Simulation summary

According to r2SCAN meta-GGA, Er_Dy in cubic dysprosium sesquioxide (8a site, CN = 6 (O), d_avg = 2.28 Å) (remark: this charge state isn't settled) has a distance from the Er atom to its nearest neighbour, O (charge +1) of 2.18 Å and a displacement of the Er atom from the lattice site (charge +1) of 0.10 Å.